Calculated properties

* Y4GeS2Br4 [P-3m1, trigonal]: r2SCAN meta-GGA atomic volume 29.6 Å^3/atom
* KNa5O3 [P21/m]: DFT (PBE) ΔEf -1.14 eV per atom
* NaCrF4 [P-421m]: HSE06 hybrid DFT computed band-gap energy 5.44 eV
* Cu2SeS3 [P2_1, monoclinic]: r2SCAN+rVV10 ρ 5.02 g/cm³, formation energy with respect to competing phases 22 meV atom⁻¹, cohesive energy 3.55 eV per atom, Fermi-level density of states 0.51 per eV per atom
* SnTe2S6 [R-3, rhombohedral]: r2SCAN+rVV10 ρ 3.95 g/cm³, formation energy with respect to competing phases 47 meV atom⁻¹, cohesive energy 3.12 eV per atom
* Cs2ZrTe2S [Cmcm]: DFT (PBE) ΔEf -1.19 eV per atom
* zinc cobalt oxide (ZnCoO2) [Pna2_1, orthorhombic]: r2SCAN+U atomic volume 11.9 Å^3/atom
* iron titanium oxide (FeTiO3) [P1, triclinic]: r2SCAN+U+rVV10 net magnetic moment μ 0.60 μ_B/atom
* LiFe7N2 [I4/mmm]: r2SCAN meta-GGA site magnetic moment (max.) 3.12 μB, μ_0M_s 2.05 T, spin polarization ratio at the Fermi energy (absolute value) 56 %, E(lowest non-FM order) − E(FM) 80.4 meV per magnetic atom
* CsSH [I4/m, tetragonal]: r2SCANh atomic volume 26.2 Å^3/atom
* rubidium magnesium fluoride (RbMgF3) [P6_3/mmc, hexagonal]: HSE06 hybrid DFT computed band-gap energy 9.07 eV
* La-Pr-Au compound La3Pr2Au4 [P6_3/mcm, hexagonal]: r2SCAN meta-GGA shear elastic modulus 13 GPa, Young modulus 35 GPa